Calculated properties

With r2SCAN, we obtain for CaPtBi [F-43m] a density of 9.58 g/cm³, an energy above competing phases of 30 meV/atom, a cohesive energy of 4.19 eV/atom and a states at Fermi level of 0.64 per eV per atom.
When Sn2SbS2I3 (orthorhombic, Cmcm) is measured, the density is 5.44 g/cm³ (X-ray density). Calculations on Sn2SbS2I3 [Cmc21] with r²SCAN+rVV10 yield a density of 5.17 g/cm³, an energy above competing phases of 55 meV/atom and a cohesive energy of 2.95 eV/atom.
With r²SCAN+rVV10, we obtain for (NH4)2K10LiZn6RhF28 [P1] a density of 3.53 g/cm³, an energy above competing phases of 42 meV/atom and a cohesive energy of 3.85 eV/atom.
Calculations on GeSiP2H2 [Cm] with r2SCAN yield a density of 2.60 g/cm³, an energy above competing phases of 34 meV/atom and a cohesive energy of 3.38 eV/atom.